Computed values

BLYP predicts that ordered Sc0.5Al0.5N [R3m] (-1.6% [1-100] uniaxial strain) (remark: doubtful) has a hole mass (harmonic mean over directions) of 2.225 m_e.

vdW-DF predicts that antifluorite Li2Te [Fm-3m] has a hole mass (harmonic mean over directions) of 0.533 m_e.

DFT-PBEsol gives CsNaS [P4/nmm] (at 0.5 GPa) a hole mass (harmonic mean over directions) of 1.222 m_e.

DFT-PBE predicts that antifluorite K2Te ((001)-plane biaxial strain: -1%) (remark: doubtful) has a hole mass (harmonic mean over directions) of 7.833 m_e.

DFT (LDA) predicts that Ga2YN3 [I-4m2] has a hole mass (harmonic mean over directions) of 0.882 m_e.

DFT-PBEsol predicts that GaP ((001)-plane biaxial strain: +1.6%) has a hole mass (harmonic mean over directions) of 0.195 m_e, an energy relative to the unstrained cell of 4.166 meV/atom and a mean in-plane stress, positive in tension of 2.144 GPa. When unstrained GaP (F-43m) is measured, the hole mass is 0.5 m_e (mean value).

DFT-r2SCAN predicts that HfPdSi [F-43m] has a hole mass (harmonic mean over directions) of 0.473 m_e, a shear modulus (Hill average) of 66.58 GPa, a Young's modulus (Hill average) of 175.3 GPa, an elastic constant C11 of 218.2 GPa and an elastic constant C12 of 129.2 GPa.

DFT-r2SCAN gives GaBP2 [P3m1] a hole mass (harmonic mean over directions) of 0.320 m_e.